PbSnMgTe3 (Imm2) by MACE-MPA-0 (machine-learned potential) -> enthalpy of formation -0.5 eV atom⁻¹
La2Pd4P3 (I-4m2) by optB86b-vdW (remark: doubtful: it includes the strain energy of another functional's geometry) -> enthalpy of formation -1.1 eV atom⁻¹
MoSe₈TiW₂ (P3m1, no. 156) by SCAN+rVV10 (remark: doubtful: it includes the strain energy of another functional's geometry) -> enthalpy of formation -0.7 eV atom⁻¹
CrHf₂Pd (Fm3̄m, no. 225) by r2SCAN meta-GGA -> enthalpy of formation -0.2 eV atom⁻¹